{"compound": "PtPdAgIn", "space_group": "#47", "method": "r2SCAN meta-GGA", "ΔHf [eV/atom]": -0.4}
{"compound": "RbK2OCl", "space_group": "#127", "method": "RS-DDH", "median energy of optical excitations [eV]": 12.21}
{"compound": "KInSi", "space_group": "#187", "method": "PET-MAD-S 1.6 (machine-learned potential)", "remark": "without LO-TO splitting", "highest phonon wavenumber at q = 0 (without LO–TO splitting) [cm⁻¹]": 326}
{"compound": "Zr2PdSb3", "space_group": "#115", "method": "MS-B86bl", "atomic volume [Å³/atom]": 22}
{"compound": "CuAlGe2O6", "space_group": "#146", "system": "8 GPa", "method": "rigid-ion Morse (force field)", "atomic volume [Å³/atom]": 9}
{"compound": "WTi2C3", "space_group": "#8", "method": "BEEF-vdW", "density of states within about 0.2 eV of the Fermi energy [states/eV per atom]": 0.498}
{"compound": "BaMg2AgGa", "space_group": "#107", "method": "GGA-PBEsol", "remark": "doubtful: it relaxed to a cell whose proportions differ from the given one's by over 8%", "ΔHf [eV/atom]": -0.3}
{"compound": "CaSn2Se3", "space_group": "P-3m1", "method": "GGA-PBEsol", "elastic stiffness constant C33 [GPa]": 82.32, "elastic stiffness constant C44 [GPa]": 46.18, "VRH Poisson's ratio": 0.264, "polycrystalline longitudinal sound velocity [km/s]": 4.193, "speed of sound (shear waves, polycrystal) [km/s]": 2.375, "θD^el [K]": 264.0}